{"compound": "MgSc3Ag2", "space_group": "P4/mmm", "method": "TPSS", "ΔEf [eV per atom]": -0.18}